First-principles data

Within r2SCAN meta-GGA, Hf2Ni3Al (P63/mmc) is found to have a volume per atom of 14.2 A^3/atom.
Within r2SCAN meta-GGA, ZnSbBO5 (C2/c) is found to have a volume per atom of 10.2 A^3/atom.